near-interface Pt_Si in the Si<sub>4</sub>O<sub>5</sub>N<sub>2</sub>/Si(001) system, Si side of interface 1, d = 3.4 Å / r2SCAN (remark: one site in one model; one charge is only metastable) / transition level above valence band of Si (+2/+1): -0.24 eV / transition level above valence band of Si (+1/0): -0.06 eV / transition level above valence band of Si (-1/-2): 1.04 eV